First-principles data

Task: estimate the r2SCAN result for BaBe₂N₂ (No. 140).
Answer: enthalpy of formation -1.15 eV per atom

Q: What does r²SCAN+U give for NiGe2O5 (P63/mmc)?
A: The enthalpy of formation is -1.47 eV per atom.

Task: estimate the r²SCAN+U result for PbCu₂PtO₄ (No. 107).
Answer: enthalpy of formation -0.65 eV per atom

Task: estimate the r2SCAN result for ZnPdScF₇ (No. 1).
Answer: enthalpy of formation -2.81 eV per atom

Task: estimate the r²SCAN+U result for VSi₂O₆ (No. 15).
Answer: enthalpy of formation -2.84 eV per atom

Q: What does r2SCAN give for ZrTaC₂ (No. 123) (spin polarisation off)?
A: The enthalpy of formation is -0.85 eV per atom.

Task: estimate the r2SCAN result for PtO2 (Pbcn) (no spin).
Answer: enthalpy of formation -0.60 eV per atom
Experimentally, PtO2 (phase not stated) has a formation enthalpy of -134 kJ/mol, or -0.464 eV/atom (298 K).

Q: What does r2SCAN give for YCu5O4 (P2/c)?
A: The enthalpy of formation is -1.30 eV per atom.

Q: What does HSE06 give for Ag2NiF4 (Pbam)?
A: The enthalpy of formation is -1.69 eV per atom.

Q: What does r²SCAN+rVV10 give for hafnium(IV) oxynitrate (HfO(NO₃)₂) (No. 2)?
A: The enthalpy of formation is -1.32 eV per atom.

Q: What does r2SCAN give for UMnIrSn (F-43m)?
A: The enthalpy of formation is -0.30 eV per atom.

Q: What does r2SCAN give for CsCuMoS₄ (No. 82)?
A: The enthalpy of formation is -0.90 eV per atom.